First-principles data

formula	symmetry	theory	cell volume per atom [Å^3/atom]
Zr₂Pr₂O₅S₂	I4/mmm, no. 139	DFT-PBEsol	17
ZnFeMn₂	P4/mmm, no. 123	BEEF-vdW	12
Nb3Pt4	I4/mmm	HISS	16
WMoS₂Se₂	Cm, no. 8	r2SCAN+rVV10	19